DFT results

monoclinic ZrO2, defect pair of germanium replacing zirconium and niobium replacing zirconium, charge 0, spin 1/2, about C1 symmetry, nucleus: Zr with 7 O at 2.05 to 2.28 Å, 3.65 Å from the atom with the most spin
functional: DD-PBE0 on HSE06 geometries
remark: hardly checked against measurements for such a metal; this charge is never the stable one; the isotropic part lacks core polarization
⁹¹Zr anisotropic hyperfine coupling constant b (A∥ = a + 2b): -1.46 MHz